First-principles data

Calculations on the gas-phase dissociative ionization e⁻ + Cu(CO)2 → Cu(CO) + CO⁺ + 2 e⁻ with ωB97M-V//ωB97X-D3(BJ) (remark: not checked against measurements) yield a reaction threshold energy from thermochemistry at 0 K of 15.21 eV.

With HSE06 on r²SCAN+rVV10 geometries, we obtain for a stack of α-In2Se3-type In2S3 (fourfold side down), α-In2Se3-type In2S3 (fourfold side up) and α-In2Se3-type In2S3 (fourfold side down) (bottom to top) in AbBcA BcAaB AbBcA stacking (sites lettered from the bottom, anions in capitals) (remark: not checked against measurements) a theoretical band gap E_g of 1.76 eV.

With transition-state theory with Eckart tunneling on CCSD(T)//ωB97X-D3(BJ), we obtain for the protonolysis reaction SiF₄(g) + HCOOH(g) → SiF₃OCHO(g) + HF(g) (remark: the same calculation in ωB97M-V missed its lab check on rates) a log₁₀ of the second-order rate constant (cm³ molecule⁻¹ s⁻¹) in the infinite-pressure limit at 100 °C of -22.9, a log₁₀ of the second-order rate constant (cm³ molecule⁻¹ s⁻¹) in the infinite-pressure limit at 200 °C of -21.1, a log₁₀ of the second-order rate constant (cm³ molecule⁻¹ s⁻¹) in the infinite-pressure limit at 300 °C of -19.9 and a log₁₀ of the second-order rate constant (cm³ molecule⁻¹ s⁻¹) in the infinite-pressure limit at 400 °C of -19.0.

With LDA, we obtain for wurtzite AlN with Zn on 8.33% of the cation sites and Hf on 8.33% of the cation sites ((0001) film at +1% biaxial strain, one quasi-random Al40Zn4Hf4N48 cell, single domain) (remark: the same calculation in r2SCAN+rVV10 missed its lab check) an out-of-plane d33,f of a substrate-clamped film of 7.67 pm/V.

Calculations on SiMe4 adsorbed on Si(100)-(2×1), with one Cl on each dimer atom (coverage 0.85 per nm², intact) with rev-vdW-DF2//r²SCAN+rVV10 (remark: not checked against measurements) yield a binding energy to the surface (negative if bound) of -0.27 eV.

With transition-state theory on r²SCAN-D4//PBE0-D3(BJ), we obtain for the gas-phase reaction GaH3 + HF → GaH2F + H2 (remark: not checked against measurements; the barrier from the reactants' complex may be much higher) a log10 of the pseudo-first-order rate coefficient (s⁻¹) at 200 °C under 100 Pa of the co-reactant of 4.1, a log10 of the pseudo-first-order rate coefficient (s⁻¹) at 300 °C under 100 Pa of the co-reactant of 4.1 and a log10 of the pseudo-first-order rate coefficient (s⁻¹) at 400 °C under 100 Pa of the co-reactant of 4.0.

Calculations on the reaction [C11H19O2]* + MoCl5 → Cl* + [C11H19O2]MoCl4* at a full inhibitor layer of 2,2,6,6-tetramethyl-3,5-heptanedione (enol) (bound by Hthd + OH* → C11H19O2* + H2O; 1.4 per nm²), less one molecule per cell, on amorphous SiO₂ surface bearing 4.1 OH groups per nm² (1.45 nm² cell, gas at 10 Pa) with transition-state theory on HSE06-D3(BJ)//r²SCAN+rVV10 (remark: not checked against measurements; from a constrained structure, not a true saddle; one patch of a glass that a learned potential made; the slab has a lower form; with estimated vibrations) yield a log10 of the rate constant from the adsorbed state in s⁻¹ at 400 °C of -19.8.

With HSE06 ΔSCF on r²SCAN geometries, we obtain for a defect pair of a missing silicon atom and boron incorporated on the germanium sublattice in zincblende Si₀.₅Ge₀.₅ [F4̄3m] (an ordered alloy, charge +1, atom: Si with 1 B at 2.03 Å and 3 Ge at 2.43 to 2.44 Å, 2.0 Å from the defect) (remark: such values missed their lab check; one k-point can split like atoms by about 0.3 eV; the frozen core may make Si's shifts 10 to 20% too large) a Si 2p core-electron binding energy shift (ΔCEBE) relative to the pristine lattice of 0.16 eV.